Q: What does r²SCAN give for cleavage on the (211) plane of molybdenum (Im-3m) (cut across the 1.29 Å interlayer gap)?
A: The tensile stress across the cleavage plane when rigidly opened by 1.05 Å is 34.0 GPa, the tensile stress across the cleavage plane when rigidly opened by 1.4 Å is 24.9 GPa, the tensile stress across the cleavage plane when rigidly opened by 1.9 Å is 15.5 GPa, the tensile stress across the cleavage plane when rigidly opened by 2.6 Å is 8.09 GPa and the tensile stress across the cleavage plane when rigidly opened by 3.6 Å is 2.91 GPa.

Q: What does r2SCAN on HSE06 geometries give for the (N_O + Al_Hf) complex in monoclinic hafnia (P2₁/c) (charge -1, spin 1/2, on the O site with 3 Hf at a mean 2.08 Å, about C1 symmetry, nucleus: Al with 5 O at 1.85 to 2.12 Å and 1 N at 1.99 Å, part of the defect, 1.99 Å from the atom with the most spin) (remark: this charge is never the stable one; the isotropic part lacks core polarization)?
A: The ²⁷Al Fermi contact coupling A_iso is -35.9 MHz and the b(²⁷Al) = (A_∥ − A_iso)/2 is 0.48 MHz.

Task: estimate the ωB97M-V//ωB97X-D3(BJ) result for gaseous Mo(acac) (name: (acetylacetonato)molybdenum) (remark: a ground state's spin is unsure).
Answer: Mo 5s component of the MO emptied upon vertical ionization 48 %, Mo 4d component of the MO emptied upon vertical ionization 29 %, O 2p component of the MO emptied upon vertical ionization 8 %, portion of the vertically ionised orbital falling outside the shells occupied in the free atoms 11 % and root-mean-square (RMS) radius of the orbital from which the electron is removed in vertical ionization 1.9 angstrom

Task: estimate the PBEsol result for the band of the umbrella of SiH3 bonded to Ge (one mode per cell) at the reacting site after the step SiH4(g) → SiH3* + H* (at the two atoms of one dimer (bare Ge and bare Ge)) on otherwise hydrogen-saturated 2×1 silicon (001) surface (in-plane cell area of 2.4 nm²) (remark: not checked against measurements; the product may have lower forms; rough, from few k-points).
Answer: IR intensity per cell summed over both in-plane directions 150 km/mol

Task: estimate the r2SCAN+rVV10 result for the etch step F2(g) → F (on a further Si) + F (on its neighbour Ge and a further Si), with the surface's Ge-Si parted (the first reaction of F2 near the Ge-Ge back bond of (*Ge)2GeF2; once the site has reacted with 1 F2) on Si₀.₅Ge₀.₅(100)-(2×1) surface, each dimer atom capped by one F (surface area of 1.22 nm² per cell) (remark: this method missed its lab check on barriers; another bond may react more easily; one random arrangement of the alloy; the saddle may be that of another motion).
Answer: intrinsic activation energy (relative to the adsorbed reactant) 0.02 eV, apparent activation barrier relative to the separated reactants -0.19 eV, reverse activation barrier, E_a,rev 5.70 eV and effective barrier, defined as the largest rise from any state to a later state 0.02 eV

Task: estimate the optB88-vdW//rev-vdW-DF2 result for the surface reaction CH₃NH_ads → CH₃N_ads + H_ads on single-crystal Ru(10-11) (remark: the same calculation in rev-vdW-DF2 missed its lab check).
Answer: E_a from the adsorbed reactant 0.79 eV

Task: estimate the optB88-vdW on rev-vdW-DF2 geometries result for an ordered monolayer of the carboxylic acid C5H10O2 (R-COOH → RCOO* + ½ H2, R = butyl) on bare Ta(110) (remark: not checked against measurements; a small difference, which magnifies errors; at one density or more, a carboxylate has bent over, and binds through its carbon too).
Answer: grafting energy per additional molecule between grafting densities of 3.72 and 4.35 nm⁻² (negative = favourable) -6.0 eV and grafting energy per additional molecule between grafting densities of 4.35 and 5.21 nm⁻² (negative = favourable) -0.8 eV

Task: estimate the CCSD(T)//ωB97X-D3(BJ) result for the gas-phase dissociative electron attachment e⁻ + HfCl2(NH2)2 → HfCl2(NH2)⁻ + NH2 (remark: not checked against measurements).
Answer: 0 K thermochemical threshold energy 3.49 eV

Task: estimate the r2SCAN ΔSCF on r2SCAN+rVV10 geometries result for a C atom (in C4H15HfN4; bonded to 3 H and N; one of 4 alike) of the adsorbed product of the step N-Hf(NMe2)3* + N2H4 → N-Hf(NMe2)2(NHNH2)* + HNMe2 (earlier: Hf(NMe2)4 binds at N-H and loses NMe2 as HNMe2) on β-Si₃N₄(0001) surface with 6.0 NH₂ and 6.0 NH groups per nm² (adsorbate coverage of 0.67 per nm²) (remark: not checked against measurements; the product may have lower forms).
Answer: C 1s core-electron binding energy shift (ΔCEBE) relative to C coordinated by 3 H and one N in the free TDMAH molecule -1.76 eV, initial-state C 1s CLS vs C bonded to 3 H and N in Hf(NMe2)4(g) -0.85 eV and final-state (FS) term of the C 1s CLS vs. C coordinated by 3 H and N in a free TDMAH molecule -0.91 eV

Q: What does PBEsol give for vacancy-compensated Ca-doped Pca2₁ ZrO₂, Ca on 6.25% of cation sites and vacancies on 3.12% of O sites (zero pressure, one Zr₃₀Ca₂O₆₂ SQS) (remark: not checked against measurements; the polar phase is strongly distorted)?
A: The average ion-clamped dielectric constant ε_∞ is 5.37.

Q: What does harmonic transition-state theory on optB88-vdW//rev-vdW-DF2 give for the SiCH₃* + H* → CH₄* + Si* step on the Ni/Si-terminated (111) facet of NiSi (remark: the same calculation in rev-vdW-DF2 missed its lab check on barriers)?
A: The lg(k_f/s⁻¹) at 200 °C, site-normalised, unit coverages is -11.2, the lg(k_f/s⁻¹) at 300 °C, site-normalised, unit coverages is -7.0, the lg(k_f/s⁻¹) at 400 °C, site-normalised, unit coverages is -4.1 and the base-10 logarithm of the per-site reverse rate constant in s⁻¹ at 300 °C and unit coverages is -3.5.

Task: estimate the DD-RSH-CAM result for a Cu_Ga center in wurtzite gallium(III) nitride (remark: this method missed its lab check on levels).
Answer: zero-phonon energy for electron capture at a centre of charge 0 2.51 eV, Franck–Condon shift for electron capture at charge 0 0.64 eV, average phonon energy for electron capture in charge state 0 52 meV, Huang–Rhys factor S (lower bound, electron capture, q = 0) 12.4, classical barrier for electron capture by multiphonon emission at a center of charge 0 1.35 eV and PL peak position for radiative electron capture by the 0 charge state 1.87 eV